First-principles data

r2SCAN gives InHg2AgSe4 [I-42m, tetragonal] (-3% (001) biaxial strain) a strain perpendicular to the (001) plane of 4.504 %.